ZnNa2GeO4 [No. 7] was studied in r2SCAN, where its theoretical density equals 3.89 g/cc, its E_hull (compound itself excluded from the hull) equals -20 meV/atom and its cohesive energy of the solid equals 4.25 eV/atom.
Within r2SCAN+rVV10, K2Tl2SiTe4 [C2/c] is found to have a magnetic moment of 0.00 μ_B/atom.
Y3RuI3 [P21/m] was studied in r2SCAN+rVV10, where its maximum directional plasma frequency ωp,max equals 1.32 eV and its plasma frequency anisotropy (ωp,max − ωp,min) equals 0.94 eV.
Within PBE, KICl2 [No. 194] (gap: HSE06, wavelength: 589, thickness: 500) is found to have a computed Kane energy at the minimum direct band gap of 0.00 eV.